First-principles data

formula & symmetry & functional & wavelength (dip in reflectance) [nm] & reflectance (dip in reflectance) [%] \\
\hline
BaAuAl2 & Cmcm & r²SCAN & 390 & 41 \\